Computed values

| Formula | Symmetry | System | Theory | Remark | Result |
|---|---|---|---|---|---|
| orthorhombic nickel monoboride | Pnma | - | r²SCAN | - | θ$_D$ from elastic constants 685.4 K |
| tetragonal SrRh$_2$Sn$_2$ intermetallic | P4/nmm | - | PET-OMAD-S (machine-learned potential) | - | formation enthalpy -0.64 eV per atom |
| tetragonal Sc$_5$Pt$_4$Zn intermetallic | P4/mmm | (101) surface plane, film thickness 13.0 Å | GGA-PBEsol | - | surface energy σ 1.94 J/m2 |
| (100) orthorhombic ferric arsenate surface | Pmn2$_1$ | film thickness 11.6 Å | r²SCAN | not the ground state | net magnetization 0.83 μ_B/atom |
| orthorhombic calcium platinum germanide (CaPtGe) | Imm2 | (100) surface plane, film thickness 6.5 Å | GGA-PBEsol | - | mean density of states in a window of roughly ±0.2 eV centred on E$_F$ 0.482 states/eV per atom |
| Ni3Cu7 | C2/m | (010) surface, 3.5 Å film | MACE-MPA-0 (machine-learned potential) | - | surface energy σ 1.63 J/m2 |
| orthorhombic YRhZn$_2$Cd$_2$ intermetallic | Imm2 | - | GGA-PBEsol | - | ρ 8.669 g/cc; mean nearest-neighbour distance 2.726 Å; lattice parameter a 5.189 Å; b-axis length 5.461 Å; c-axis lattice parameter 7.400 Å; mean Zn–neighbor distance (6 nearest neighbors) 2.625 Å |
| triclinic CoNi$_3$Pt$_4$ intermetallic | P1 | - | SevenNet-l3i5 (machine-learned potential) | - | θ$_D$ from elastic constants 296.2 K |
| triclinic rubidium gallium bromide (RbGaBr$_6$) | P1 | $\mathrm{S_{Br}}$ (site 3 of 6), substitution level 1/18 | GGA-PBEsol | - | mean separation between the doped site and its nearest neighbour (NN) 2.218 Å; relative variation of the volume per atom 0.969 % |
| orthorhombic francium magnesium sulfide (Fr$_2$MgS$_2$) | Ibam | $\mathrm{Va_{Fr}}$ (q = 0), supercell size: 30 atoms | r2SCAN0 | - | calculated E$_{gap}$ (HOMO-LUMO) 0.000 eV |
| Ag2SiTe3 | P21/c | - | PET-OMAD-S (machine-learned potential) | - | formation enthalpy -0.01 eV per atom |
| monoclinic CrRu$_2$ intermetallic | C2/m | - | GGA-PBEsol | - | atomic volume 12.7 A^3/atom |